DFT results

| crystal | space group | theory | calculated minimum direct band gap [eV] |
|---|---|---|---|
| Cd3ZnSe4 | Pm | DFT (LDA) | 0.382 |